Computed values

[PBEsol on HSE06 geometries] hexagonal GaN, F_N-Li_Ga associate, charge +1, spin 1/2, about Cs symmetry, nucleus: Ga with 4 N at 1.94 to 1.95 Å, 4.39 Å from the atom with the most spin, mean of 2 alike: ⁶⁹Ga quadrupole coupling constant = 2.04 MHz, integrated spin magnetization in the atom's Voronoi volume = 0.001 electrons
[HSE06] β-Ga2O3, vanadium replacing gallium, charge 0, spin 1, on the Ga site with 6 O at a mean 2.00 Å, about Cs symmetry, nucleus: Ga with 4 O at 1.83 to 1.86 Å, 3.33 Å from the atom with the most spin, mean of 2 alike: ⁶⁹Ga quadrupole coupling constant = 14.9 MHz, quadrupolar asymmetry parameter η_Q = 0.84, integrated spin magnetization in the atom's Voronoi volume = 0.003 electrons, PAW-sphere s spin population of the atom = 0.002 electrons, N_p↑ − N_p↓ in the atom's PAW sphere = 0.002 electrons